First-principles data

According to PBE, the monoclinic molybdenum diphosphide(1 0 0) surface (C2/m) (7.4 Å thin film) has an average nearest-neighbour interatomic distance of 2.420 Å, a geometric slab thickness excluding atomic radii of 5.631 Å and a closest atom–atom distance of 2.283 Å.
According to PBEsol, the trigonal Ga$_2$AlSbAs$_2$(11$\bar{2}$0) surface (P3m1) (4.1 Å thin film) has an average nearest-neighbour interatomic distance of 2.437 Å, a geometric slab thickness excluding atomic radii of 2.938 Å and a closest atom–atom distance of 2.399 Å.
According to PBE, the (001) surface of Na (Pm-3n) (7.5 Å film) has an average nearest-neighbour interatomic distance of 3.396 Å and a geometric slab thickness excluding atomic radii of 6.624 Å.
At the r2SCAN level, the (010) surface of CaF2 (Pmc21) (4.2 Å film) shows an average nearest-neighbour interatomic distance of 2.193 Å, a geometric slab thickness excluding atomic radii of 2.981 Å and a closest atom–atom distance of 2.126 Å.
According to LDA, the B27-titanium monoboride(0 0 1) surface (9.0 Å thin film) has an average nearest-neighbour interatomic distance of 1.996 Å, a geometric slab thickness excluding atomic radii of 7.889 Å and a closest atom–atom distance of 1.722 Å.
At the PBE level, the (100) surface of RbNiFeAs2 (I-4m2) (7.6 Å film) (remark: doubtful) shows an average nearest-neighbour interatomic distance of 2.538 Å, a geometric slab thickness excluding atomic radii of 6.730 Å and a closest atom–atom distance of 2.187 Å.
At the PBE+D3(BJ) level, an ultrathin sheet of 3R-molybdenum disulphide (R3m) (3-layer slab) shows an average nearest-neighbour interatomic distance of 2.401 Å, a distance between the outermost atomic planes of 15.16 Å and an average spacing between neighboring layers of 6.014 Å.
At the PBE+D3(BJ) level, a sheet of Mo2SSe3 (Cm) (1 layer) shows an average nearest-neighbour interatomic distance of 2.465 Å, a distance between the outermost atomic planes of 3.406 Å, a lattice parameter a of 3.249 Å and a unit-cell edge length b of 5.624 Å.
At the PBEsol level, the (010) surface of SnGeO4 (Cmmm) (9.8 Å film) shows an average nearest-neighbour interatomic distance of 1.938 Å, a geometric slab thickness excluding atomic radii of 9.038 Å and a closest atom–atom distance of 1.859 Å.
At the PBE+D3(BJ) level, an ultrathin sheet of 1T-niobium diselenide (4-layer slab) shows an average nearest-neighbour interatomic distance of 2.596 Å, a distance between the outermost atomic planes of 21.68 Å and an average spacing between neighboring layers of 6.101 Å.
At the r2SCAN+D3(BJ) level, an ultrathin sheet of rhombohedral Hf$_3$S$_5$Se (R3) (number of layers: 1) shows an average nearest-neighbour interatomic distance of 2.550 Å, a distance between the outermost atomic planes of 3.034 Å and a lattice parameter a of 6.315 Å.
According to PBE, the tetragonal AuCuFe$_2$Bi$_2$(0 0 1) surface (P$\bar{4}$m2) (7.6 Å thin film) has an average nearest-neighbour interatomic distance of 2.704 Å, a geometric slab thickness excluding atomic radii of 5.177 Å and a closest atom–atom distance of 2.631 Å.
At the PBE level, a (001)-oriented slab of molybdenum monoarsenide (≈10 Å thick, Mo → Nb substitution at the outermost Mo sites) shows an average nearest-neighbour interatomic distance of 2.522 Å, a distance between the outermost atomic planes of 8.379 Å and a d$_{NN}$ between a substituted site and the rest of the film of 2.476 Å.
At the r2SCAN level, the orthorhombic ordered Mg$_{0.2}$Cd$_{0.2}$Zn$_{0.6}$Se(1 0 0) surface (Imm2) (4.1 Å thin film) shows an average nearest-neighbour interatomic distance of 2.410 Å, a geometric slab thickness excluding atomic radii of 2.578 Å and a closest atom–atom distance of 2.360 Å.
At the PBEsol level, the monoclinic RuCoGeSi(1 0 0) surface (P2$_1$) (4.6 Å thin film) shows an average nearest-neighbour interatomic distance of 2.347 Å, a geometric slab thickness excluding atomic radii of 3.581 Å and a closest atom–atom distance of 2.317 Å.
At the PBE level, the tetragonal Pb$_4$SnS$_4$Se(1 0 0) surface (I4mm) (6.4 Å thin film) shows an average nearest-neighbour interatomic distance of 2.669 Å, a geometric slab thickness excluding atomic radii of 4.295 Å and a closest atom–atom distance of 2.434 Å.
At the PBEsol level, the orthorhombic Ti$_2$NbN$_3$(0 0 1) surface (Immm) (13.6 Å thin film) shows an average nearest-neighbour interatomic distance of 2.081 Å, a geometric slab thickness excluding atomic radii of 12.14 Å and a closest atom–atom distance of 1.989 Å.
At the PBEsol level, the rhombohedral CuZnSe$_2$(11$\bar{2}$0) surface (R3m) (7.8 Å thin film) shows an average nearest-neighbour interatomic distance of 2.332 Å, a geometric slab thickness excluding atomic radii of 6.524 Å and a closest atom–atom distance of 2.305 Å.
At the LDA level, the WZ gallium arsenide(10$\bar{1}$0) surface (6.9 Å thin film) shows an average nearest-neighbour interatomic distance of 2.395 Å, a geometric slab thickness excluding atomic radii of 5.115 Å and a closest atom–atom distance of 2.360 Å.
According to PBE, the (10-10) surface of Nb2C (P-3m1) (10.9 Å film) has an average nearest-neighbour interatomic distance of 2.158 Å, a geometric slab thickness excluding atomic radii of 9.454 Å and a closest atom–atom distance of 2.100 Å.
According to PBEsol, the B1 calcium telluride(1 1 0) surface (6.7 Å thin film) has an average nearest-neighbour interatomic distance of 3.097 Å, a geometric slab thickness excluding atomic radii of 4.561 Å and a closest atom–atom distance of 3.041 Å.
At the PBEsol level, the cubic CoTi(1 1 0) surface (Pm$\bar{3}$m) (12.5 Å thin film) (remark: doubtful) shows an average nearest-neighbour interatomic distance of 2.473 Å, a geometric slab thickness excluding atomic radii of 10.47 Å and a closest atom–atom distance of 2.347 Å.
At the r2SCAN level, a sheet of Hf3ZrS2Se4Te2 shows an average nearest-neighbour interatomic distance of 2.640 Å, a distance between the outermost atomic planes of 3.372 Å, a lattice parameter a of 7.608 Å, a unit-cell edge length b of 13.16 Å, an average distance d$_{avg}$ from Hf to the 6 nearest atoms of 2.692 Å and an average distance d$_{avg}$ from Zr to the 6 nearest atoms of 2.725 Å.
According to PBEsol, the zinc-blende copper(I) chloride(1 1 0) surface (F$\bar{4}$3m) (9.4 Å thin film) has an average nearest-neighbour interatomic distance of 2.245 Å, a geometric slab thickness excluding atomic radii of 7.910 Å and a closest atom–atom distance of 2.215 Å.
According to PBE, the rhombohedral ordered Mg$_{0.5}$Cd$_{0.5}$Te(11$\bar{2}$0) surface (R3m) (7.0 Å thin film) has an average nearest-neighbour interatomic distance of 2.785 Å, a geometric slab thickness excluding atomic radii of 5.060 Å and a closest atom–atom distance of 2.755 Å.
According to PBEsol, the rhombohedral AgGaNBr(11$\bar{2}$0) surface (R3m) (5.0 Å thin film) has an average nearest-neighbour interatomic distance of 2.080 Å, a geometric slab thickness excluding atomic radii of 5.087 Å and a closest atom–atom distance of 1.836 Å.
At the PBEsol level, the body-centered cubic molybdenum(0 0 1) surface (7.8 Å thin film) shows an average nearest-neighbour interatomic distance of 2.637 Å, a geometric slab thickness excluding atomic radii of 5.968 Å and a closest atom–atom distance of 2.614 Å.
According to rev-vdW-DF2, an ultrathin sheet of monoclinic SnPtSSe$_3$ (Pm) (number of layers: 1) has an average nearest-neighbour interatomic distance of 2.509 Å, a distance between the outermost atomic planes of 3.094 Å, a lattice parameter a of 3.736 Å and a unit-cell edge length b of 6.455 Å.
According to PBE, the rhombohedral Cu$_2$Al$_3$(10$\bar{1}$1) surface (R$\bar{3}$m) (4.9 Å thin film) has an average nearest-neighbour interatomic distance of 2.475 Å, a geometric slab thickness excluding atomic radii of 4.054 Å and a closest atom–atom distance of 2.465 Å.
According to PBEsol, a (10-10) film of KSnAs (about 7 Å thick, with Sb for the outermost As) has an average nearest-neighbour interatomic distance of 2.909 Å, a distance between the outermost atomic planes of 6.575 Å and a d$_{NN}$ between a substituted site and the rest of the film of 2.830 Å.
According to PBEsol, the rhombohedral Ag$_2$Al$_5$(11$\bar{2}$0) surface (R$\bar{3}$m) (7.2 Å thin film) has an average nearest-neighbour interatomic distance of 2.718 Å, a geometric slab thickness excluding atomic radii of 5.684 Å and a closest atom–atom distance of 2.683 Å.
According to PBEsol, the orthorhombic HfPtSi(0 0 1) surface (Pnma) (7.5 Å thin film) has an average nearest-neighbour interatomic distance of 2.541 Å, a geometric slab thickness excluding atomic radii of 6.085 Å and a closest atom–atom distance of 2.430 Å.